Simulation summary

We ran r2SCAN meta-GGA on the (110) surface plane of tetragonal TaNb3Ru4 (P4/mmm, tetragonal) (film thickness 6.4 Å) and found that its near-Fermi-level density of states (DOS, window half-width ≈ 0.2 eV) is 0.771 states/eV per atom.